1. gas-phase dissociative electron attachment e⁻ + Mo(NtBu)2Cl2 → Mo(NtBu)Cl2 + NtBu⁻: ωB97M-V//ωB97X-D3(BJ) (remark: not checked against measurements; the double hybrid and the other functionals disagree) thermochemical threshold at 0 K 3.90 eV
2. the gas-phase dissociative electron attachment e⁻ + Ti(NMe2)3 → Ti(NMe2)2⁻ + NMe2: r2SCAN-D4//ωB97X-D3(BJ) (remark: not checked against measurements) thermochemical threshold at 0 K 3.22 eV
3. process BrF5(g) + e⁻ → BrF4(g) + F⁺(g) + 2e⁻: PBE0-D3(BJ)//ωB97X-D3(BJ) (remark: not checked against measurements) thermochemical threshold at 0 K 19.69 eV
4. dissociative electron attachment to gas-phase PdOBr yielding O⁻ and PdBr: PBE0-D3(BJ)//ωB97X-D3(BJ) (remark: not checked against measurements) thermochemical threshold at 0 K 1.13 eV
5. gas-phase dissociative electron attachment e⁻ + Nb(NtBu)(NEt2)2 → Nb(NtBu)(NEt2) + NEt2⁻: r2SCAN-D4//ωB97X-D3(BJ) (remark: not checked against measurements; a ground state's spin is unsure) thermochemical threshold at 0 K 3.10 eV
6. the gas-phase dissociative electron attachment e⁻ + GeMe3I → GeMe2I⁻ + CH3: ωB97M-V//ωB97X-D3(BJ) (remark: not checked against measurements) thermochemical threshold at 0 K 1.08 eV
7. reaction BI2(g) + e⁻ → BI⁺(g) + I⁻(g) + e⁻: CCSD(T)//ωB97X-D3(BJ) (remark: not checked against measurements) thermochemical threshold at 0 K 8.29 eV
8. dissociative electron attachment to gas-phase AsHI yielding I⁻ and AsH: ωB97M-V//ωB97X-D3(BJ) (remark: not checked against measurements) thermochemical threshold at 0 K -0.95 eV
9. gas-phase dissociative ionization e⁻ + GeEt3 → GeEt2⁺ + C2H5 + 2 e⁻: r2SCAN-D4//ωB97X-D3(BJ) (remark: not checked against measurements) thermochemical threshold at 0 K 9.31 eV
10. gas-phase dissociative electron attachment e⁻ + HfMe4 → HfMe3⁻ + CH3: CCSD(T)//ωB97X-D3(BJ) (remark: not checked against measurements) thermochemical threshold at 0 K 2.82 eV
11. gas-phase dissociative electron attachment e⁻ + AlCl2(OiPr) → AlCl(OiPr)⁻ + Cl: ωB97M-V//ωB97X-D3(BJ) (remark: not checked against measurements) thermochemical threshold at 0 K 3.03 eV
12. reaction MoOClI(g) + e⁻ → MoOCl⁺(g) + I⁻(g) + e⁻: PBE0-D3(BJ)//ωB97X-D3(BJ) (remark: not checked against measurements) thermochemical threshold at 0 K 8.46 eV
13. electron-attachment-induced fragmentation of vapor-phase MnF4 into MnF3⁻ and neutral F: CCSD(T)//ωB97X-D3(BJ) (remark: not checked against measurements; a large triples correction) thermochemical threshold at 0 K -1.28 eV
14. gas-phase ion-pair formation e⁻ + Bi(OMe)3 → Bi(OMe)2⁻ + OCH3⁺ (rearranged) + e⁻: PBE0-D3(BJ)//ωB97X-D3(BJ) (remark: not checked against measurements) thermochemical threshold at 0 K 8.50 eV
15. gas-phase dissociative ionization e⁻ + Si(OMe)(OEt) → Si(OEt) + OCH3⁺ (rearranged) + 2 e⁻: r2SCAN-D4//ωB97X-D3(BJ) (remark: not checked against measurements) thermochemical threshold at 0 K 11.94 eV
16. gas-phase dissociative electron attachment e⁻ + TaCl4(OiPr) → TaCl4⁻ + OiPr: B2GP-PLYP-D3(BJ)//ωB97X-D3(BJ) (remark: not checked against measurements; a ground state's spin is unsure) thermochemical threshold at 0 K 2.70 eV
17. gas-phase dissociative electron attachment e⁻ + ZrMe3 → ZrMe2⁻ + CH3: CCSD(T)//ωB97X-D3(BJ) (remark: not checked against measurements) thermochemical threshold at 0 K 2.33 eV
18. ionizing electron–SiF2(NCO) collision in the gas phase that yields the SiF2 cation, a neutral NCO fragment and 2 free electrons: ωB97M-V//ωB97X-D3(BJ) (remark: not checked against measurements) thermochemical threshold at 0 K 13.56 eV
19. the gas-phase dissociative electron attachment e⁻ + SbO(OH)2 → Sb(OH)2 + O⁻: B2GP-PLYP-D3(BJ)//ωB97X-D3(BJ) (remark: not checked against measurements) thermochemical threshold at 0 K 1.77 eV
20. the gas-phase ion-pair formation e⁻ + Mo(NtBu)(OH)2 → Mo(OH)2⁻ + NtBu⁺ (rearranged) + e⁻: r2SCAN-D4//ωB97X-D3(BJ) (remark: not checked against measurements; a ground state's spin is unsure) thermochemical threshold at 0 K 10.02 eV
21. process CuCl(NH2)(g) + e⁻ → Cu(NH2)(g) + Cl⁺(g) + 2e⁻: B2GP-PLYP-D3(BJ)//ωB97X-D3(BJ) (remark: not checked against measurements; the double hybrid and the other functionals disagree) thermochemical threshold at 0 K 15.49 eV
22. gas-phase ion-pair formation e⁻ + TaPhF4 → TaPhF3⁺ + F⁻ + e⁻: ωB97M-V//ωB97X-D3(BJ) (remark: not checked against measurements) thermochemical threshold at 0 K 9.38 eV
23. gas-phase ion-pair formation e⁻ + MoCl2(NMe2) → MoCl(NMe2)⁺ + Cl⁻ + e⁻: B2GP-PLYP-D3(BJ)//ωB97X-D3(BJ) (remark: not checked against measurements) thermochemical threshold at 0 K 7.73 eV
24. dissociative electron attachment to gas-phase ReO2(NH2) yielding O⁻ and ReO(NH2): B2GP-PLYP-D3(BJ)//ωB97X-D3(BJ) (remark: not checked against measurements) thermochemical threshold at 0 K 6.08 eV